Task: estimate the HSE result for Fe₂Ba₃O₅Br₂ (No. 199).
Answer: sizes of the largest moments within atomic spheres (Fe) 3.70 μB and sizes of the largest moments within atomic spheres (O) 0.21 μB

Q: What does HSE give for PtCoSr₂O₆ (No. 14)?
A: The sizes of the largest moments within atomic spheres (Co) is 3.02 μB, the sizes of the largest moments within atomic spheres (Pt) is 0.44 μB and the sizes of the largest moments within atomic spheres (O) is 0.21 μB.

Q: What does HSE give for VUCeO₆ (No. 163)?
A: The sizes of the largest moments within atomic spheres (V) is 1.50 μB and the sizes of the largest moments within atomic spheres (Ce) is 0.96 μB.

Task: estimate the HSE result for CrHfTaO6 (P42nm).
Answer: sizes of the largest moments within atomic spheres (Cr) 2.48 μB